First-principles data

| Crystal | Space group | System | Method | E_exf (HSE06, no dispersion) [meV/Å^2] |
|---|---|---|---|---|
| NbTe2 | R3m | scheme: MBD-FI, parts: layers | HSE06 without dispersion (on r2SCAN+rVV10's structures) | -0.1 |
| 1T-CrSe2 | - | scheme: MBD-FI, parts: layers | HSE06 without dispersion (on r2SCAN+rVV10's structures) | 5.2 |